| formula | space group | functional | remark | result |
|---|---|---|---|---|
| Cd2As3I | C2/c, no. 15 | r2SCAN+rVV10 | - | mean Bader basin volume (Cd) 21.4 Å³; mean Bader basin volume (As) 25.1 Å³; mean Bader basin volume (I) 41.7 Å³ |
| Rb2Zn2F7 | Cmmm, no. 65 | r²SCAN | - | quadrupole coupling size (Zn) 6.46 MHz; highest NQR line (Zn) 1.80 MHz |
| RbAg2Br2Cl | P2_1/m, no. 11 | r2SCAN+rVV10 | - | computed least direct gap 2.19 eV |
| ordered Ba0.5Ca0.5CuP | P-3m1, no. 164 | r²SCAN | - | volume 20.7 Å³ per atom |
| La5MgS8 | I-4, no. 82 | r²SCAN | - | formation energy -2.32 eV per atom |
| Rh7Zn5B3 | Pmma | r²SCAN | - | computed band gap 0.00 eV |
| Ca4PdPt | P4/mmm, no. 123 | r²SCAN | - | formation energy -0.65 eV per atom |
| La3AsS2 | Immm, no. 71 | r2SCAN+rVV10 | - | mean Bader charge (La) 1.61 e; mean Bader charge (As) -1.80 e; mean Bader charge (S) -1.52 e |
| Ca3YNi8 | R3m, no. 160 | r²SCAN | metallic, and in good metals electrons carry most of the heat | bulk over shear modulus 2.50; longitudinal sound speed 5.13 km/s; transverse sound speed 2.62 km/s; mean sound speed 2.93 km/s; Debye temperature 354 K; minimum lattice thermal conductivity 0.95 W/(m K) |
| KSbH2Br8 | P-1, no. 2 | r2SCAN+rVV10 | - | quadrupole coupling size (Sb) 25.6 MHz; highest NQR line (Sb) 7.29 MHz; field gradient Vzz (H) 1.62 ×10²¹ V/m²; field gradient's asymmetry (H) 0.01; quadrupole coupling size (H) 0.112 MHz; highest NQR line (H) 0.085 MHz |
| Ba5Rh2Ag | I4/mcm, no. 140 | r²SCAN | - | absorption of a small sphere in water (400 to 700 nm) 21 μm²/μm³; absorption of a small sphere in water (700 to 1350 nm) 7.0 μm²/μm³ |
| ordered Ba0.5Sr0.5AgSF | P4mm, no. 99 | r²SCAN | - | volume 20.0 Å³ per atom |
| Zr2GaN | R3m, no. 160 | r²SCAN | - | nearest neighbours (Zr–N) 2.25 Å; nearest neighbours (Zr–Ga) 2.92 Å |
| Na3Ca2NbO6 | Fddd, no. 70 | r2SCAN shifted to the HSE06 gap | - | refractive index at 589 nm (along a) 1.88; refractive index at 589 nm (along b) 1.90; refractive index at 589 nm (along c) 1.91 |
| SrAlSi2 | P-3m1, no. 164 | r²SCAN | - | colour CIELAB (L*) 70; colour CIELAB (a*) -1; colour CIELAB (b*) -2; colour CIELAB (C*) 3 |
| ordered K0.5Li0.5NH2 | Pnma, no. 62 | r2SCAN+rVV10 | - | volume 9.4 Å³ per atom |